ScWCr4 (space group #216)
functional: vdW-DF3-opt2
average DOS within approximately ±0.4 eV of the Fermi level: 0.732 states/eV per atom

Zr3IrGa5 (space group #157), point defect Ir_Zr^{0}, 27-site supercell
functional: r²SCAN
average displacement of first-nearest-neighbor atoms away from the defect site: -0.026 angstrom
maximum host-atom displacement Δr_max: 0.231 angstrom

MnSn4TeSe4 (space group #87)
functional: HSE06
calculated band gap Eg: 0.63 eV

Bi4Se2S (space group #166)
functional: r²SCAN
average DOS within approximately ±0.4 eV of the Fermi level: 0.133 states/eV per atom